DFT results

Compound & Symmetry & System & Theory & Atomic volume [Å³ per atom] \\
\hline
Ga2PAs & P-4m2, #115 & -0.5% biaxial strain in the (100) plane & PBE & 22.4 \\
AuInSn2 & P-3m1, #164 & - & vdW-DF-cx & 26.4 \\
InCu & Pm-3m, #221 & - & PW91 & 17.8 \\
LiTiTe2 & P-3m1, #164 & - & revTPSS & 22.9 \\